{"formula": "amorphous oxide with a metal composition of In:Ga:Zn = 2:3:1", "case": "Ga atom (bonded to 4 O; 3.90 Å from the defect) at an O vacancy (charge 0; the missing O was bonded to 1 In, 1 Ga and 1 Zn; nearest metals In at 1.8 Å, Ga at 2.0 Å, Zn at 2.2 Å, In at 3.3 Å and In at 3.5 Å)", "xc": "DFT (r2SCAN)", "remark": "such values missed their lab check; a learned potential made the glass; includes a lasting rearrangement of the glass", "C_Q(⁷¹Ga) [MHz]": 19.7, "electric-field-gradient (EFG) asymmetry η": 0.61}